## Fe3Pt6Ni2Ag [C2/m, monoclinic]
MACE-MPA-0 (machine-learned potential) results
transverse elastic wave velocity in the polycrystal: 2.352 km/s
θD^el: 323.2 K

## SrCd3F8 [Pm-3m]
DFT (PBEsol) results
transverse elastic wave velocity in the polycrystal: 2.258 km/s
θD^el: 315.9 K